(100) HfF₄ surface, ligand transfer F* + AlCl3 → Cl* + AlFCl2, which hands Cl to a top Hf atom (originally bonded to 6 F), 1.52 nm² slab cell | r2SCAN+rVV10 | interatomic Cl-Hf distance in the activated complex (bond made by the reaction) 2.52 Å | interatomic Al-F distance in the activated complex (bond made by the reaction) 2.34 Å | Al-Cl separation at the saddle point (bond broken in the reaction) 2.33 Å | F-Hf separation at the saddle point (bond broken in the reaction) 1.97 Å | lower bound for the TS imaginary mode (magnitude) 74 cm⁻¹